Computed values

Crystal; Space group; System; Theory; Difference in total cell magnetic moment (with minus without one interstitial O atom) [Bohr magnetons]
tetragonal HfTa2N; P4/nmm; O_i center; r2SCAN; 0.00